Computed values

Compound & Theory & Remark & Surface reaction energy ΔE, each adsorbate in its own cell [eV] \\
\hline
conversion of adsorbed Mo(OH)Cl4 and adsorbed hydrogen into adsorbed MoCl4 and adsorbed H2O on Mo(321) & rev-vdW-DF2 & this method puts whole depositions too far uphill & 0.88 \\